Simulation summary

With r2SCAN+rVV10, we obtain for Nb6AlSn in Pm-3 (remark: doubtful: the cell and its end members may not have kept one structure) a ΔE_mix vs. Pm-3n Nb3Al and Pm-3n Nb3Sn of 6.289 meV per atom.